[ωB97M-V//ωB97X-D3(BJ)] dissociative electron ionisation of isolated IrCl(OH) (products: IrCl, OH⁺, 2 e⁻) (remark: not checked against measurements): thermochemical threshold E_th(0 K) = 16.75 eV
[LAK on r2SCAN geometries] low-density a-InGaZnO4 model with ρ = 5.24 g·cm⁻³, O atom (bonded to 1 In and 2 Ga; 3.50 Å from the defect) at interstitial H (charge -1; as H on metal; nearest metals Ga at 1.6 Å, Ga at 2.5 Å, In at 2.7 Å, Ga at 3.2 Å and Ga at 3.8 Å) (remark: such values missed their lab check; a learned potential made the glass; usually not the lowest form at this charge): electric quadrupole coupling constant C_Q of the O-17 nucleus = 4.74 MHz
[detailed balance with unit sticking on optB88-vdW//rev-vdW-DF2] SiH2F2 adsorbed on Si-terminated IrSi(011) (axes b < a < c) (remark: the same calculation in rev-vdW-DF2 missed its lab check on binding energies; some starts fell apart, so it may be short-lived): log10 k_des (s⁻¹) at 200 °C = 12.1, log10 k_des (s⁻¹) at 300 °C = 12.5, log10 k_des (s⁻¹) at 400 °C = 12.8
[transition-state theory on rev-vdW-DF2//r2SCAN+rVV10] pristine Ru(0001), HfI4 adsorbed on a full inhibitor layer of acetylacetone (enol) (bound by Hacac → C5H7O2* + ½ H2; 2.5 per nm²), less one molecule per cell,, cell footprint 1.57 nm², gas pressure set to 10 Pa (remark: not checked against measurements; with estimated vibrations): log10(equilibrium coverage) of the molecularly adsorbed species at 250 °C, as a fraction of sites and with reactions neglected = 0.0
[r2SCAN meta-GGA] the asymmetric 38.2° tilt grain boundary about [111], (0 1 -1)/(-5 8 -3) in fcc Rh (remark: not checked against measurements): grain-boundary energy γ_GB = 1.56 J/m²
[r2SCAN+rVV10] antiparallel bilayer of MoS2 in AbA BaB stacking, registry given bottom first, anions in caps (remark: not checked against measurements): valence-band maximum (VBM) at Γ vs. vacuum above the slab = -5.725 eV, layer-projected weight of the valence band maximum (VBM) on layer 1 from the bottom = 50 %, layer-projected weight of the valence band maximum (VBM) on layer 2 from the bottom = 50 %, E_CBM at K w.r.t. the vacuum above the top surface = -4.382 eV, contribution of layer 1 from the bottom to the conduction band minimum = 50 %, contribution of layer 2 from the bottom to the conduction band minimum = 50 %
[r2SCAN on HSE06 geometries] diamond cubic Si (Fd-3m), Al on Si's site next to In on Si's site, charge -1, spin 1/2, about C3v symmetry, nucleus: Si with 4 Si at 2.35 to 2.36 Å, 3.68 Å from the atom with the most spin, mean of 3 alike (remark: the isotropic part lacks core polarization): ²⁹Si Fermi contact term = -23.0 MHz, anisotropic ²⁹Si hyperfine constant b (A∥ = a + 2b) = -3.61 MHz
[HSE06 hybrid DFT] 4H-carborundum, Zn on the C site (Zn(C)), at the 2b Wyckoff position with 4 Si nearest neighbours, average distance 1.88 Å (remark: a charge may not be stable; the host's gap may be too narrow): transition level (4+/3+) above E_v = 0.40 eV, transition level (4+/3+) below E_c = 2.74 eV, triple donor level (3+/2+) above E_v = 0.59 eV, triple donor level (3+/2+) below E_c = 2.55 eV
[r2SCAN+rVV10] one K atom on free-standing pristine monolayer 1T-HfS2, at the transition state for passing through (remark: the spin state depends on the k-mesh): Hirshfeld moment on K = 0.00 μ_B, spin moment of the whole cell (N↑ − N↓) = 1 μ_B
[LC-ωPBE-D3(BJ)/SMD//B3LYP-D4] the aqueous cleavage of the In-As bond of In(OH)2(H2O)-AsH2 (a cluster model of InAs) by HF, 3 further explicit waters, etchant at 1 mol/L, a path on which the metal first binds the new group (remark: this method missed its lab check; the change with temperature is unreliable; the metal has fewer neighbors than in many solids, so may react far more easily than its film; the metal may hold too few waters; ωB97M-V's barriers on metals are below measured ones): log10 of the Eyring rate constant per bond (s⁻¹) at 80 °C and 1 M etchant = 0.9
[B3LYP-D4/C-PCM] the first intermediate in the aqueous cleavage of the Si-Si bond of SiH(SiH3)2-SiH3 (a cluster model of silicon) by OH⁻ with N(CH3)4⁺, 3 further explicit waters, etchant at 1 mol/L, its parts already together, associative path; at this point: adduct: Si–Si distance to the leaving group = 2.572 Å, interatomic distance between Si and O in the new bond = 1.854 Å, angle subtended at the central atom by the added group and the leaving group = 171 deg
[transition-state theory on ωB97M-V//r2SCAN+rVV10] amorphous SiO2 surface with an OH density of 4.1 nm⁻², H2 adsorbed on a full inhibitor layer of (diethylamino)trimethylsilane (bound by SiMe3(NEt2) + H* → SiC3H9* + C4H11N; 2.8 per nm²), 1.45 nm² periodic slab model (remark: r2SCAN+rVV10 missed its lab check on layers' densities and losses; one patch of a glass that a learned potential made; the slab has a lower form): log10(k_des/s⁻¹) for molecular desorption at 150 °C = 11.8, log10(k_des/s⁻¹) for molecular desorption at 250 °C = 11.7, log10(k_des/s⁻¹) for molecular desorption at 350 °C = 11.6, log10(k_des/s⁻¹) for molecular desorption at 450 °C = 11.5
[r2SCAN meta-GGA] W (wolfram) (Im-3m, No. 229), under uniaxial strain perpendicular to (100), in-plane lattice parameters fixed (remark: past the first instability in r2SCAN): separation of the neighboring tungsten atoms pulled apart most under tensile loading to 18% strain = 3.737 Å, separation of the neighboring tungsten atoms pulled apart most under tensile loading to 21% strain = 3.832 Å, separation of the neighboring tungsten atoms pulled apart most under tensile loading to 24% strain = 3.927 Å, separation of the neighboring tungsten atoms pulled apart most under tensile loading to 27% strain = 4.022 Å, separation of the neighboring tungsten atoms pulled apart most under tensile loading to 30% strain = 4.117 Å, separation of the neighboring tungsten atoms pulled apart most under tensile loading to 33% strain = 4.212 Å
[HSE06 on r2SCAN+rVV10 geometries] layered hexagonal (held flat) ZnO with Sr on 8.33% of the cation sites, stress-free, one quasi-random Zn44Sr4O48 cell (remark: not checked against measurements): VBO vs. wurtzite phase, anion-site alignment = -0.05 eV, CBO with respect to the wurtzite phase (anion-aligned, positive if higher than in wurtzite) = 0.04 eV
[ωB97M-V//ωB97X-D3(BJ)] gas-phase dissociative ionization e⁻ + GaMe(SMe) → GaMe⁺ + SMe + 2 e⁻ (remark: not checked against measurements): thermochemical threshold E_th(0 K) = 9.55 eV
[r2SCAN with a full core hole] amorphous In-Ga-Zn oxide (In:Ga:Zn = 2:1:2), O atom (neighbours Zn at 1.90 Å (which has 4 O), Zn at 2.05 Å (4 O), In at 2.14 Å (6 O); 2.98 Å from the defect) at an O vacancy (charge +2; the missing O was bonded to 1 In, 1 Ga and 1 Zn; nearest metals Zn at 2.3 Å, Ga at 2.7 Å, In at 3.0 Å, In at 3.1 Å and Ga at 3.4 Å), 1 eV broadening, energy scale calibrated to ZnO's measured peak (remark: such values missed their lab check; a learned potential made the glass): leading-edge position of the O K-edge XAS at σ_abs = 0.25 Mb = 531.36 eV, center of mass of the O K-edge XAS spectrum between 528 and 548 eV = 538.09 eV, photon energy of the 1st of 4 absorption maxima at the oxygen K edge = 533.1 eV, O K-edge XAS peak position (peak 2 of 4) = 534.8 eV, energy position of peak 3 of 4 in the O K-edge absorption spectrum = 537.1 eV, energy of the 4th of 4 peaks in the oxygen K-edge X-ray absorption spectrum = 542.8 eV